Simulation summary

low-density a-InGaZnO4 model with ρ = 5.24 g·cm⁻³, H atom (of a hydroxyl; nearest O at 0.982 and 2.01 Å; its O has Ga at 1.86 Å (which has 4 O), Zn at 1.92 Å (4 O)) at interstitial H (charge +1; as a hydroxyl; nearest metals Ga at 2.4 Å, Zn at 2.4 Å, In at 3.1 Å, Ga at 3.3 Å and Ga at 3.3 Å) by LAK on r²SCAN geometries (remark: such values missed their lab check, which had only other elements; a learned potential made the glass) → quadrupolar coupling C_Q(²H) 0.243 MHz, asymmetry parameter η of the electric field gradient tensor 0.10